At the HSE06 on r²SCAN+rVV10 geometries level, rock salt Al0.67Sc0.33N with P on 8.33% of the anion sites (stress-free, one quasi-random Al32Sc16P4N44 cell) (remark: not checked against measurements) shows a valence band offset relative to the wurtzite phase (anion-aligned) of 1.24 eV and a conduction band edge position relative to the wurtzite conduction band edge, aligned at the anions of -0.33 eV. According to B2GP-PLYP-D3(BJ)//ωB97X-D3(BJ), electron-impact ion-pair formation from gas-phase HfCl<sub>3</sub>(OCH<sub>2</sub>CF<sub>3</sub>) yielding HfCl<sub>3</sub>⁺ and OCH<sub>2</sub>CF<sub>3</sub>⁻ (remark: not checked against measurements) has a minimum energy thermochemically required for the reaction at 0 K of 10.76 eV. According to DFT (PBEsol), polar orthorhombic (Pca2_1) HfO<sub>2</sub>, Zr on 25% of cation sites, dopants filling adjacent cation planes in turn, planes normal to the polar phase's c axis (stress-free, Hf24Zr8O64 cell, uniform polarization reversal with the polar and spacer layers swapping roles) (remark: the same calculation in r2SCAN+rVV10 missed its lab check; another path to the same state is lower; real films switch at far lower fields) has a forward-switching intrinsic E<sub>c</sub>, from the steepest gradient of the energy–polarization path of 16.9 MV/cm and an E<sub>c</sub>,int from the path's maximum slope, backward direction of 16.8 MV/cm. According to harmonic transition-state theory on r²SCAN+rVV10//rev-vdW-DF2, H abstraction from SiHN(C(CH<sub>3</sub>)(NCH<sub>3</sub>))(CH<sub>3</sub>)* by the Si-terminated NiSi<sub>2</sub>(111) surface to give SiN(C(CH<sub>3</sub>)(NCH<sub>3</sub>))(CH<sub>3</sub>)* and H* (remark: the same calculation in rev-vdW-DF2 missed its lab check on barriers) has a lg(k<sub>fwd</sub>/s⁻¹) at 200 °C of 8.6, a lg(k<sub>fwd</sub>/s⁻¹) at 300 °C of 9.4, a lg(k<sub>fwd</sub>/s⁻¹) at 400 °C of 9.9 and a log10 of the reverse reaction rate per site in s⁻¹ at unit coverages and 300 °C of 9.5. According to ωB97M-V//r²SCAN+rVV10, a full inhibitor layer of trichloro(propyl)silane (bound by Si(nPr)Cl3 + H* → SiC3H7Cl2* + HCl) on amorphous SiO<sub>2</sub> surface with an OH density of 4.1 nm⁻² (1.45 nm² cell, 2.8 molecules per nm²) (remark: r2SCAN+rVV10 missed its lab check on layers' densities and losses; one patch of a glass that a learned potential made; the slab has a lower form; this layer may not form) has a mean energy of reaction per molecule of -0.62 eV and a reaction energy of putting back the most weakly held molecule of -0.56 eV. According to r²SCAN+rVV10, the etch step HCl(g) → Cl (on 1 Mo) + H (on 1 N) (HCl splitting its H-Cl bond, starting over Mo and N) on bare β-Mo2N(001) (1.44 nm² cell) (remark: not checked against measurements; r2SCAN+rVV10's magnetism here may be an artefact; the surface is metastable, as it has a lower form) has a pre-reaction adsorption energy, negative for a bound state of -0.48 eV and a ΔE from the separated reactants to the product of -1.21 eV. At the RPBE-D3//r²SCAN+rVV10 level, AlEt3 adsorbed on hydroxylated α-Al2O3(0001), with 15.3 bridging OH per nm² (coverage 0.73 per nm², intact) (remark: not checked against measurements; counts from the monomer, though the vapour can be largely dimers) shows an electronic adsorption energy ΔE<sub>ads</sub>, exothermic negative of -1.63 eV. According to LAK on r²SCAN geometries, an O atom (neighbours Ga at 1.82 Å (which has 4 O), Zn at 1.93 Å (4 O), In at 2.11 Å (4 O); 2.73 Å from the defect) at an O vacancy (charge +1; the missing O was bonded to 1 In and 3 Zn; nearest metals In at 1.8 Å, Zn at 2.2 Å, Zn at 2.4 Å, Zn at 2.5 Å and Ga at 3.5 Å) in amorphous InGaZnO4 (cooled at 270 K/ps) (remark: a learned potential made the glass; it may ionize in a larger cell; this form is never the stable one in HSE06) has a s-orbital spin population in the atom's PAW sphere of 0.009 electrons and a p-orbital spin population in the atom's PAW sphere of 0.051 electrons.